Computed values

We ran PBE on a sheet of LuInAsCl (remark: doubtful) and found that its ionisation energy is 4.84 eV. When Ca4Te3Se (space group Pm-3m, no. 221) is calculated with r2SCAN, the theoretical E_gap is 1.98 eV. When SrAlGeH (space group P3m1) is calculated with HSE06@PBE, the theoretical E_gap is 1.07 eV. We ran PBE+D3(BJ) on an atomically thin sheet of TaTe2 (space group P63mc, no. 186) (2 layers) and found that its average nearest-neighbour interatomic distance is 2.789 Å, its distance between the outermost atomic planes is 10.32 Å and its mean interlayer d-spacing is 6.624 Å.